Calculated properties

formula, symmetry, case, method, remark, E_form [eV]
hexagonal Ge1 Pt2 Y1, No. 194, "neutral vacant Pt site (VPt), relative to the pure elements, supercell of 32 atoms", BLYP, doubtful: it includes the strain energy of another functional's geometry, 0.9